Crystal	System	Functional	Remark	ΔEf(min) + ΔEm(long-range) for charge state +2 [eV]
oxygen vacancy in amorphous InGaZnO₄ (cooling rate 270 K/ps)	168-atom sample no. 5, Fermi level at the conduction band minimum, against ½O2	DD-PBE0	a learned potential made the glass; not checked against measurements; corrected for the glass's own relaxation; a lower path may be missing	4.33